compound & space group & theory & remark & alloy formation enthalpy from the I41/amd parent compounds BiVO4 and InVO4 [meV/atom] \\
\hline
tetragonal InBiV2O8 & No. 119 & DFT (PBEsol) & doubtful: the cell and its end members may not have kept one structure & 26.74 \\